First-principles data

DFT-PBEsol run on CoMnS3 in P21/m, (010) surface, 8.2 Å film (remark: doubtful) finished: mean distance to the nearest neighbour = 2.145 Å, distance between the film's outermost nuclei = 6.954 Å, shortest distance between two atoms = 2.068 Å
HSE06+D3 run on B2S2O9 in C2, sheet, 3 monolayers finished: mean distance to the nearest neighbour = 1.434 Å
hybrid DFT (HSE06) run on Zn3Cd2MgS6(10-10) slab in P31m, t_film = 17.6 Å finished: mean distance to the nearest neighbour = 2.369 Å, distance between the film's outermost nuclei = 16.32 Å, shortest distance between two atoms = 2.257 Å
DFT (r2SCAN) run on Nb2TiC(10-10) slab in P6_3/mmc, t_film = 8.0 Å finished: mean distance to the nearest neighbour = 2.281 Å, distance between the film's outermost nuclei = 6.616 Å, shortest distance between two atoms = 2.111 Å
DFT (r2SCAN) run on Al2Ti(10-10) slab in P6_3/mmc, t_film = 13.2 Å finished: mean distance to the nearest neighbour = 2.637 Å, distance between the film's outermost nuclei = 12.36 Å, shortest distance between two atoms = 2.410 Å
hybrid DFT (HSE06) run on Cs4RuO4 in I4/m, (001) surface, 11.8 Å film (remark: not the ground state) finished: mean distance to the nearest neighbour = 2.256 Å, distance between the film's outermost nuclei = 9.257 Å, shortest distance between two atoms = 1.883 Å
DFT (r2SCAN) run on CdHgS2 in R-3m, (10-10) surface, 4.7 Å film finished: mean distance to the nearest neighbour = 2.374 Å, distance between the film's outermost nuclei = 5.025 Å, shortest distance between two atoms = 2.268 Å
DFT (r2SCAN) run on CoSc4Sb(110) slab in C2/c, t_film = 12.8 Å finished: mean distance to the nearest neighbour = 2.643 Å, distance between the film's outermost nuclei = 11.46 Å, shortest distance between two atoms = 2.441 Å
DFT (r2SCAN) run on Pd3AuBi6Sb2 in R-3, (0001) surface, 4.0 Å film finished: mean distance to the nearest neighbour = 2.855 Å, distance between the film's outermost nuclei = 1.879 Å, shortest distance between two atoms = 2.845 Å
hybrid DFT (HSE06) run on In3YLa2Te6(010) slab in C2/m, t_film = 6.7 Å finished: mean distance to the nearest neighbour = 3.169 Å, distance between the film's outermost nuclei = 4.539 Å, shortest distance between two atoms = 3.075 Å
DFT-PBEsol run on AlGa4N2As3(11-20) slab in R3m, t_film = 5.5 Å finished: mean distance to the nearest neighbour = 2.159 Å, distance between the film's outermost nuclei = 4.648 Å, shortest distance between two atoms = 1.854 Å
DFT (r2SCAN) run on Pd4Te(001) slab in P-42_1c, t_film = 11.5 Å finished: mean distance to the nearest neighbour = 2.604 Å, distance between the film's outermost nuclei = 9.716 Å, shortest distance between two atoms = 2.584 Å